Simulation summary

A surface Rh atom (bonded to 9 Rh, and to N of the adsorbate; 0.1 Å above the adsorbate-free surface's top heavy atom) beside intact adsorbed HNEt2 on bare Rh(111) (coverage 1.01 per nm²) was studied in r2SCAN on r2SCAN+rVV10 geometries, where its Bader effective charge of rhodium in the ground state equals 0.11 e and its QTAIM charge of Rh in the presence of the core hole, including the hole's charge equals -0.02 e.